Computed values

We ran PBEsol+D3(BJ) on AgInSnTe2Se2 [P1] (remark: doubtful: it includes the strain energy of another functional's geometry) and found that its energy of mixing from AgInSnTe4 and AgInSnSe4 in the I-4 structure is 6.165 meV/atom.